Calculated properties

## the gas-phase dissociation AlMe3(PH3) → AlMe2(PH3) + CH3
ωB97M-V//ωB97X-D3(BJ) results
remark: not checked against measurements
D_0: 3.67 eV

## gas-phase dissociation nPrCOOH → CH2C(O)OH + C2H5, parent molecule: butyric acid
CCSD(T)//ωB97X-D3(BJ) results
remark: not checked against measurements
D_0: 3.64 eV

## gas-phase dissociation AsH2Et → AsHEt + H
ωB97M-V//ωB97X-D3(BJ) results
remark: not checked against measurements
D_0: 3.09 eV

## the gas-phase dissociation Ru(NMe2)2 → Ru(NMe2) + NMe2
B2GP-PLYP-D3(BJ)//ωB97X-D3(BJ) results
remark: not checked against measurements
D_0: 3.03 eV

## ZnS → Zn + S (gas phase)
r²SCAN-D4//ωB97X-D3(BJ) results
remark: not checked against measurements
D_0: 1.54 eV

## SnI2 + O channel of gas-phase SnOI2 dissociation
r²SCAN-D4//ωB97X-D3(BJ) results
remark: not checked against measurements
D_0: 2.72 eV

## the gas-phase dissociation HfCl3(OiPr) → HfCl2(OiPr) + Cl
B2GP-PLYP-D3(BJ)//ωB97X-D3(BJ) results
remark: not checked against measurements
D_0: 5.34 eV

## gas-phase dissociation Me-amd → CH3NCNCH3 + CH3, parent molecule: the neutral radical of the N,N'-dimethylacetamidinato ligand
r²SCAN-D4//ωB97X-D3(BJ) results
remark: not checked against measurements
D_0: 1.06 eV